Calculated properties

monoclinic ZrO2 (P2_1/c, No. 14), Cl–Sc complex (Cl(O)–Sc(Zr)), charge +1, spin 1/2, on the O site with 3 Zr at a mean 2.09 Å, about C1 symmetry, nucleus: Zr with 7 O at 2.06 to 2.26 Å, 2.26 Å from the atom with the most spin
functional: PBEsol on HSE06 geometries
remark: this charge is never the stable one; the isotropic part lacks core polarization
anisotropic component (A∥ − A_iso)/2 of the ⁹¹Zr hyperfine tensor: 0.20 MHz